LaYNiIr in Amm2 by DFT (r2SCAN) => reflectance (λ = 450 nm) 55 %, reflectance (λ = 550 nm) 58 %, reflectance (λ = 633 nm) 57 %, reflectance (λ = 650 nm) 58 %
LaZn$_2$Ga intermetallic in P6$_3$/mmc, No. 194 by DFT (r2SCAN) => reflectance (λ = 450 nm) 57 %, reflectance (λ = 550 nm) 57 %, reflectance (λ = 633 nm) 63 %, reflectance (λ = 650 nm) 65 %
CaCoP (calcium cobalt phosphide) in P2$_1$3, No. 198 by DFT (r2SCAN) => reflectance (λ = 450 nm) 55 %, reflectance (λ = 550 nm) 54 %, reflectance (λ = 633 nm) 50 %, reflectance (λ = 650 nm) 51 %
Sc4Ir5Al in P4/mmm by DFT (r2SCAN) => reflectance (λ = 450 nm) 37 %, reflectance (λ = 550 nm) 53 %, reflectance (λ = 633 nm) 58 %, reflectance (λ = 650 nm) 59 %
CrNi4Cu in P4/mmm by DFT (r2SCAN) => reflectance (λ = 450 nm) 62 %, reflectance (λ = 550 nm) 61 %, reflectance (λ = 633 nm) 65 %, reflectance (λ = 650 nm) 66 %
LaY6In in P4/mmm by DFT (r2SCAN) => reflectance (λ = 450 nm) 50 %, reflectance (λ = 550 nm) 54 %, reflectance (λ = 633 nm) 56 %, reflectance (λ = 650 nm) 57 %
MgPtAgIn intermetallic in F$\bar{4}$3m, No. 216 by DFT (r2SCAN) => reflectance (λ = 450 nm) 49 %, reflectance (λ = 550 nm) 35 %, reflectance (λ = 633 nm) 72 %, reflectance (λ = 650 nm) 76 %
CaNbGe$_3$ (calcium niobium germanide) in P6$_3$/mmc, No. 194 by DFT (r2SCAN) => reflectance (λ = 450 nm) 49 %, reflectance (λ = 550 nm) 48 %, reflectance (λ = 633 nm) 52 %, reflectance (λ = 650 nm) 52 %
RhPt$_2$Ga$_2$ intermetallic in P$\bar{3}$m1, No. 164 by DFT (r2SCAN) => reflectance (λ = 450 nm) 53 %, reflectance (λ = 550 nm) 57 %, reflectance (λ = 633 nm) 58 %, reflectance (λ = 650 nm) 59 %
LaCu$_2$Al$_9$ intermetallic in I4$_1$/amd, No. 141 by DFT (r2SCAN) => reflectance (λ = 450 nm) 70 %, reflectance (λ = 550 nm) 76 %, reflectance (λ = 633 nm) 78 %, reflectance (λ = 650 nm) 78 %
Ag$_4$Au$_7$Al intermetallic in P$\bar{3}$m1, No. 164 by DFT (r2SCAN) => reflectance (λ = 450 nm) 55 %, reflectance (λ = 550 nm) 76 %, reflectance (λ = 633 nm) 85 %, reflectance (λ = 650 nm) 86 %
Ti2TaMo3 in Cmmm by DFT (r2SCAN) => reflectance (λ = 450 nm) 52 %, reflectance (λ = 550 nm) 51 %, reflectance (λ = 633 nm) 52 %, reflectance (λ = 650 nm) 53 %
Sr$_3$PtP$_4$ (strontium platinum phosphide) in Immm, No. 71 by DFT (r2SCAN) => reflectance (λ = 450 nm) 32 %, reflectance (λ = 550 nm) 34 %, reflectance (λ = 633 nm) 37 %, reflectance (λ = 650 nm) 36 %
LaPdAl4 in Pmma by DFT (r2SCAN) => reflectance (λ = 450 nm) 61 %, reflectance (λ = 550 nm) 60 %, reflectance (λ = 633 nm) 58 %, reflectance (λ = 650 nm) 58 %
Ca2Cu15Zn2 in R-3m by DFT (r2SCAN) => reflectance (λ = 450 nm) 61 %, reflectance (λ = 550 nm) 63 %, reflectance (λ = 633 nm) 73 %, reflectance (λ = 650 nm) 76 %
BaSrZn2 in P4/mmm by DFT (r2SCAN) => reflectance (λ = 450 nm) 62 %, reflectance (λ = 550 nm) 60 %, reflectance (λ = 633 nm) 61 %, reflectance (λ = 650 nm) 60 %